Calculated properties

With PET-OMat-S (machine-learned potential), we obtain for NbTaCN [P31m, trigonal] (remark: without LO-TO splitting) a highest Γ-point phonon frequency of 776 cm^-1.
Calculations on C54 TiSi2 [Fddd] with AM05 yield an electronic density of states near the Fermi level (within about 0.2 eV) of 0.361 states/eV per atom.
With PBEsol, we obtain for BiTlF6 [R-3] (+2.4% biaxial strain in the (10-10) plane) an E_strain of 2.025 meV/atom and an average in-plane normal stress (+ tensile, − compressive) of 0.763 GPa.
Calculations on TaWSSe3 [P3m1, trigonal] with r2SCAN+D3(BJ) yield an electronic density of states near the Fermi level (within about 0.2 eV) of 0.437 states/eV per atom.
With SevenNet-l3i5 (machine-learned potential), we obtain for Al4Pt2GaGe [P-6m2, hexagonal] a lowest Γ-point phonon frequency excluding acoustic modes (imaginary reported as negative) of -96.35 cm^-1.
With B1WC, we obtain for BeLi2SnS4 [I-4] a calculated E_g (direct) of 3.613 eV.
With HISS+SOC, we obtain for Zr4C3O [Pm-3m, cubic] an electronic density of states near the Fermi level (within about 0.4 eV) of 0.196 states/eV per atom and a highest Γ-point phonon frequency of the simulation cell of 572.5 cm^-1.
Calculations on SnB2ZrS3O3 [P1, triclinic] with r²SCAN yield a lowest Γ-point phonon frequency excluding acoustic modes (imaginary reported as negative) of 57.09 cm^-1, a direction-averaged optical dielectric constant of 5.238 and a mean long-wavelength refractive index of 2.289.
Calculations on Y2ZnGa [Amm2, orthorhombic] with rev-vdW-DF2 (remark: doubtful: it includes the strain energy of another functional's geometry) yield an E_f of -0.5 eV atom⁻¹.
Calculations on V6CuNi [Pm-3] with LDA yield a cell volume per atom of 12 A^3/atom.
Calculations on Cs2YbCl4 [I4/mmm, tetragonal] (P = 3 GPa) with mBJ (remark: 4f levels left out) yield a calculated E_g (direct) of 7.414 eV.
With r²SCAN, we obtain for Ir5LiAl4 [P4/mmm, tetragonal] an E_f of -0.9 eV atom⁻¹.
With SCAN, we obtain for Ta2TiB6 [P6/mmm, hexagonal] a cell volume per atom of 9 A^3/atom.
With rVV10, we obtain for ZrSeTe [C2/m, monoclinic] an electronic density of states near the Fermi level (within about 0.2 eV) of 0.162 states/eV per atom.
With HSE06, we obtain for AuCu2In [Pmmm] (on the lattice of AuAg2In) a calculated bandgap energy of 0.0 eV.
With optPBE-vdW, we obtain for Bi2Sb2SSeTe4 [Cm, monoclinic] a cell volume per atom of 33 A^3/atom.
With r²SCAN, we obtain for Sn2GeSiO8 [Cmmm, orthorhombic] a unit cell dimension a of 6.346 Å, a length of lattice vector b of 6.480 Å, a lattice parameter c of 6.004 Å, a calculated density of 6.269 g/cm³ and an avg. NN distance r_NN of 1.860 Å.
With vdW-DF-C09, we obtain for Sc3MgO [Pm-3m, cubic] a lowest Γ-point phonon frequency excluding acoustic modes (imaginary reported as negative) of 204.4 cm^-1.
With MACE-MPA-0 (machine-learned potential), we obtain for Ca2PdAl3 [R-3m] a modulus of rigidity (Hill average) of 40.43 GPa, an E_Hill of 100.7 GPa, a C11 of 120.7 GPa, a C12 of 40.40 GPa, a C13 of 37.84 GPa and a C33 of 119.6 GPa.
With LDA, we obtain for RbInO2 [R-3m] a cell volume per atom of 15 A^3/atom.
With LDA, we obtain for IrPt [P4/nmm, tetragonal] a calculated bandgap energy of 0.0 eV.
With PBEsol, we obtain for Nb2AgC [P6_3/mmc, hexagonal] a lowest Γ-point phonon frequency excluding acoustic modes (imaginary reported as negative) of 37.47 cm^-1.
With r²SCAN, we obtain for Sc2ZnAl3 [R-3m] a unit cell dimension a of 5.339 Å, a lattice parameter c of 12.81 Å, a calculated density of 3.723 g/cm³, an avg. NN distance r_NN of 2.784 Å, a minimum first-shell coordination distance d_min of Sc of 3.087 Å and a longest Sc bond length in the first coordination shell of 3.266 Å.
Calculations on WRh2 [Cmcm, orthorhombic] with r2SCAN-L yield an electronic density of states near the Fermi level (within about 0.2 eV) of 0.829 states/eV per atom.